Crystal	Case	Method	Remark	Result
clean Ge(100)-p(2×2) with buckled dimers	Ge atom (in Cl2Ge; bonded to 2 Cl, and to Ge of the surface) of reacted GeCl4 (split into Cl2Ge (on Ge) and 2 × Cl (on Ge)), coverage 0.78 × 10¹⁴ cm⁻²	PBEsol ΔSCF on r2SCAN+rVV10 geometries	its lab check passed, but had no case like this; a 3p hole stands in for the 3d one; other products may be lower; less sure, as electrons probably drifted into a level that the hole pulls down	Ge 3d5/2 core ionization energy (relative to the vacuum level of the surface with no adsorbate, calibrated using one experimental peak) 35.22 eV; Ge 3d5/2 core-level shift with respect to the substrate line 1.40 eV
adsorbate-free (100) surface of Si$_{0.5}$Ge$_{0.5}$ with p(2×2)-ordered tilted dimers	surface Ge atom (bonded to Si and 2 Ge, and to O of the adsorbate; 0.6 Å below the adsorbate-free surface's top heavy atom) beside intact adsorbed O3, coverage 0.82 × 10¹⁴ cm⁻²	r2SCAN ΔSCF on r2SCAN+rVV10 geometries	one random arrangement of the alloy; a 3p hole stands in for the 3d one; at best metastable, as a reacted form is lower	Ge 3d5/2 core ionization energy (relative to the vacuum level of the surface with no adsorbate, calibrated using one experimental peak) 34.38 eV; Ge 3d5/2 core-level shift with respect to the substrate line 0.46 eV; initial-state term of ΔE$_{B}$(Ge 3d5/2) relative to the substrate line 0.31 eV; final-state contribution to the Ge 3d5/2 core-level shift relative to the substrate peak 0.15 eV